{"formula": "YAu5", "sg": "F-43m", "xc": "SevenNet-0 (machine-learned potential)", "vL (polycrystal) [km/s]": 3.083, "shear sound speed (polycrystalline) [km/s]": 1.104, "ΘD (elastic) [K]": 137.4}
{"formula": "Al4P2AsSb", "sg": "Pmm2", "xc": "DFT-PBEsol", "vL (polycrystal) [km/s]": 6.147, "shear sound speed (polycrystalline) [km/s]": 3.431, "ΘD (elastic) [K]": 399.6}
{"formula": "Na7LiS4", "sg": "Pm", "xc": "DFT-PBEsol", "vL (polycrystal) [km/s]": 5.099, "shear sound speed (polycrystalline) [km/s]": 2.805, "ΘD (elastic) [K]": 342.8}
{"formula": "Ru5Pb3", "sg": "Cmmm", "xc": "DFT-PBEsol", "vL (polycrystal) [km/s]": 4.209, "shear sound speed (polycrystalline) [km/s]": 1.825, "ΘD (elastic) [K]": 240.2}